Q: What does PBE0-D3(BJ)/SMD//B3LYP-D4 give for the aqueous cleavage of the Si-Si bond of SiH2-Si on an edge of a ten-atom cage cut from silicon and capped with H, as on a (100) face (a cluster model of silicon) by HF (3 further explicit waters, etchant at 1 mol/L, direct path with no adduct) (remark: this method missed its lab check)?
A: The Gibbs energy of the reactant complex relative to the separated reactants (25 °C) is 25.0 kJ/mol, the Gibbs energy of the transition state relative to the separated reactants (Si-F forms, Si-Si breaks and 3 H transfers, 25 °C) is 114.3 kJ/mol and the Gibbs energy of the product complex relative to the separated reactants (25 °C) is 0.8 kJ/mol.

Q: What does harmonic transition-state theory on RPBE//rev-vdW-DF2 give for the reaction Ru(C2H5)Cp(CO)2* → Ru(C2H4)Cp(CO)2* + H* on Ru(0001)?
A: The log10 of the forward rate constant in s⁻¹ (200 °C) is 4.1, the log10 of the forward rate constant in s⁻¹ (300 °C) is 5.6, the log10 of the forward rate constant in s⁻¹ (400 °C) is 6.7, the log10 of the backward rate constant in s⁻¹ (300 °C, per site at unit coverages) is -4.8 and the log10 of the reaction probability per collision from the gas (300 °C) is -11.0.

Q: What does r²SCAN give for interstitial O near the interface of SiO2 on Si3N4 (5.5 Å into the amorphous SiO2 from interface 1, bonded to 2 Si at charge 0, bonded to 2 Si at charge -2) (remark: one site in one model; shallow levels aren't counted; the defect moves or rebonds away from this site; its depth differs with its charge)?
A: The stable charge with the Fermi level at the VBM of amorphous Si3N4 is 0.00 e and the stable charge with the Fermi level at the CBM of amorphous Si3N4 is -2 e.

Task: estimate the r2SCAN+rVV10 result for the reaction Si-CH3 + H2S → Si-SH + CH4 of one molecule with one Si-CH3 bond in amorphous carbon-doped silicon oxide (SiCOH) with a methyl/Si molar ratio of two thirds (represented by Si27C18O45H54) (one representative site, d(Si–C) = 1.85 Å, attacked Si bound to 3 O + 1 C, leaving C to 3 H + 1 Si, ∠Si–C–X = 108°, 112°, 113°) (remark: not checked against measurements; the glass is a bond-switching model).
Answer: energy of the molecule beside the bond before it reacts (relative to the free gas and the empty glass) -0.31 eV

Task: estimate the scalar-relativistic CCSD(T) result for an isolated neutral Si–Ti atom pair (ΔE = E_pair − ΣE_atom, lowest electronic state identified) (remark: not checked against measurements).
Answer: interaction energy (0.45 Å apart) 923.1 eV, interaction energy (0.5 Å apart) 685.7 eV, interaction energy (0.6 Å apart) 409.7 eV, interaction energy (0.7 Å apart) 266.6 eV, interaction energy (0.8 Å apart) 176.8 eV and interaction energy (1 Å apart) 70.88 eV

Q: What does r2SCAN+rVV10 give for 12.5 cat.% La + 6.25 cat.% Si co-doped tetragonal ZrO2 (P42/nmc) with compensating O vacancies on 3.12% of O sites (zero stress, one Zr26La4Si2O62 special quasirandom structure (SQS)) (remark: not checked against measurements; the tetragonal cell is distorted, and is tetragonal only on average)?
A: The mean optical permittivity is 4.82.

Q: What does LAK on r2SCAN geometries give for an O atom (bonded to 3 In and 1 Zn; 3.92 Å from the defect) at interstitial H (charge +1; as a hydroxyl; nearest metals Zn at 2.3 Å, In at 2.6 Å, In at 2.8 Å, In at 2.9 Å and Zn at 3.2 Å) in amorphous In-Zn oxide (In:Zn = 1:2) (remark: such values missed their lab check; a learned potential made the glass)?
A: The quadrupole coupling C_Q of ¹⁷O is -2.66 MHz.

Task: estimate the scalar-relativistic ωB97M-V result for an isolated neutral V–Pb atom pair (head-on approach along the lowest potential curve found, at the stated c.m. energy) (remark: not checked against measurements).
Answer: distance of closest approach (at 300 eV) 0.894 Å, distance of closest approach (at 1000 eV) 0.654 Å and distance of closest approach (at 3000 eV) 0.4684 Å

Task: estimate the GGA-PBEsol result for TiO2 (rutile phase, 8-f.u. supercell, 5 Ti replaced with Hf) (one quasi-random cell, stress-free, space group Imm2, the ideal rutile cell's axes a ≤ b, single domain at 0 K and fixed strain) (remark: the same calculation in r2SCAN+rVV10 missed its lab check; the cell is polar, so this may be a frozen ferroelectric's response; undoped rutile TiO2 comes out much too soft).
Answer: mean static permittivity 46.6, static permittivity along a 43.0, static permittivity along b 43.0 and static permittivity along c 53.8

Q: What does r2SCAN+rVV10 give for an unsupported (100) nanosheet comprising 6 cationic layers of m-HfO2 (P21/c) (biaxially strained by -1.5%, no adsorbates) (remark: not checked against measurements)?
A: The effective coordination number in cation layer 1 (counted from the surface, mean of both faces) is 5.4, the effective coordination number in cation layer 2 (counted from the surface, mean of both faces) is 6.8 and the effective coordination number in cation layer 3 (counted from the surface, mean of both faces) is 6.8.

Q: What does r²SCAN give for H_i diffusion in CHf (Fm-3m, No. 225) (remark: not checked against measurements)?
A: The migration barrier for diffusion in three dimensions (without zero-point energy) is 0.72 eV and the migration barrier for diffusion in three dimensions (with zero-point energy) is 0.56 eV.

Task: estimate the ωB97M-V//ωB97X-D3(BJ) result for the gas-phase dissociation TiCl(NMe2)⁺ → Ti(NMe2)⁺ + Cl (remark: not checked against measurements).
Answer: dissociation energy at 0 K 4.26 eV

Task: estimate the optB88-vdW//r2SCAN+rVV10 result for the reaction GaMe3 → C3H8Ga* + H* (by C-H scission; GaMe3 = trimethylgallium) at a full inhibitor layer of aniline (bound by aniline → C6H6N* + ½ H2; 2.6 per nm²) on clean (110) facet of Mo (1.54 nm² periodic slab model) (remark: not checked against measurements; the inhibitors move aside, over an unknown barrier).
Answer: transition-state energy (relative to the separated reactants) 1.06 eV, activation barrier (from the adsorbed state) 1.82 eV, shift of the transition-state energy by the inhibitor (inhibited less uninhibited surface, each at its best site) 2.14 eV and reaction energy (from the separated reactants to the adsorbed products) -0.53 eV

Task: estimate the r2SCAN+rVV10 result for the reaction CH3(g) + H* → CH4(g) (abstraction by a radical) at a surface C atom at a step's edge on stepped H-terminated 4H-SiC(0001) surface with bilayer-high steps (2.62 nm² simulation cell) (remark: this method missed its lab check on barriers).
Answer: activation barrier (from the adsorbed state) 0.44 eV, transition-state energy (relative to the separated reactants) 0.28 eV, reverse barrier (from the adsorbed products) 0.68 eV and overall barrier (largest rise from any state to a later one, desorption included) 0.44 eV

Q: What does transition-state theory on PBE0-D3(BJ) give for the gas-phase reaction B(OiPr)3 + NH3 → B(NH2)(OiPr)2 + iPrOH (remark: not checked against measurements; the barrier from the reactants' complex may be much higher)?
A: The log10 of the rate per molecule in s⁻¹ under 100 Pa of the co-reactant (200 °C) is -9.0, the log10 of the rate per molecule in s⁻¹ under 100 Pa of the co-reactant (300 °C) is -7.1 and the log10 of the rate per molecule in s⁻¹ under 100 Pa of the co-reactant (400 °C) is -5.7.

Task: estimate the GGA-PBEsol result for tetragonal P42/nmc Hf0.5Zr0.5O2 with Ca substituting 3.12% of the cation sites and charge-compensating vacancies on 1.56% of the O sites (film constrained in plane to the (001) net of the polar phase, biaxially strained by -1%, own lowest-energy orientation, alloy modeled by one Zr16Hf15CaO63 SQS) (remark: not checked against measurements).
Answer: mean optical permittivity 5.32